compound & system & method & remark & net AIM charge on the molecule [e] & bond length (maximum over the molecule's bonds) [Å] & Δr_max of the host atoms [Å] & ΔE_strain of the amorphous host [eV] \\
\hline
a-InGaZnO4 & one H2O molecule, site of lowest insertion energy in one supercell, nearest atom of the unperturbed glass 2.01 Å from its center, tightest contact H–O 1.46 Å, thermal motion neglected & r2SCAN+rVV10 & a learned potential made the glass; for the intact gas, which may also react with the glass & -0.03 & 1.019 & 0.27 & 0.51 \\